Simulation summary

Mo(110) slab with a p(2×1) array of O adatoms in threefold-coordinated hollows (½ monolayer), surface Mo atom (bonded to O and 9 Mo, and to N and F of the adsorbate; 1.0 Å below the adsorbate-free surface's top heavy atom) beside reacted NF3 (split into N (on Mo) and 3 × F (on Mo)), θ = 0.89 nm⁻²
functional: PBEsol ΔSCF on r2SCAN+rVV10 geometries
remark: its lab check passed, but had no case like this; other products may be lower
binding energy of the Mo 3d5/2 photoemission line (zero at the Fermi level, calibrated using one measured line): 228.38 eV
Mo 3d5/2 core-level shift with respect to the substrate line: 0.48 eV